Calculated properties

1. V_O defect in the interface region of a-SiO₂ on a-InGaZnO₄, interface model 2, d = 6.4 Å from interface 2 into a-InGaZnO₄, first shell 2 Ga / 1 In / 1 Zn: HSE (remark: one site in one model) spin-only total magnetic moment of the supercell, charge state +2 0.00 μB, shortest Zn–In separation across the vacancy, charge state +2 3.32 Å